Computed values

r²SCAN predicts that zirconium lead boride (Zr3PbB5) (P-3m1) has a net moment of 0.0 μB/atom. r²SCAN predicts that the (1 0 0) surface plane of Li2Ta5Ru3Ir3Al2Sn3 (C2) (remark: may be polar) has a surface energy of 2.4 J/m2.